Computed values

HSE06 run on sapphire (Al2O3), Mn on the Al site (Mn_Al), charge +1, spin 3/2, about C3 symmetry, nucleus: Al with 6 O at 1.83 to 2.02 Å, 2.66 Å from the atom with the most spin (remark: the isotropic part lacks core polarization) finished: isotropic ²⁷Al hyperfine coupling a = 1.92 MHz, axial ²⁷Al hyperfine coupling b (A∥ = a + 2b) = 1.07 MHz
r²SCAN on HSE06 geometries run on AlN, Li on the Al site (Li_Al), charge 0, spin 1, about Cs symmetry, nucleus: Al with 4 N at 1.87 to 1.91 Å, 1.91 Å from the atom with the most spin (remark: the isotropic part lacks core polarization) finished: isotropic ²⁷Al hyperfine coupling a = -11.4 MHz, axial ²⁷Al hyperfine coupling b (A∥ = a + 2b) = 0.56 MHz